Crystal	Space group	Functional	Result
cubic NaAgSe	F-43m, #216	r2SCAN	theoretical density 5.07 g/cc; energy relative to competing phases 56 meV per atom; atomization energy per atom 2.85 eV/atom
trigonal Na2Gd6C3F8	P-3m1, #164	PBE	theoretical density 6.47 g/cc; energy relative to competing phases 23 meV per atom; atomization energy per atom 5.40 eV/atom
trigonal ThUHg6	P-3m1, #164	PBE	theoretical density 13.83 g/cc; energy relative to competing phases 69 meV per atom; atomization energy per atom 1.76 eV/atom; DOS at EF 1.01 per eV per atom
rhombohedral Hf2ZrN4	R-3m, #166	PBE	theoretical density 9.77 g/cc; energy relative to competing phases 63 meV per atom; atomization energy per atom 7.24 eV/atom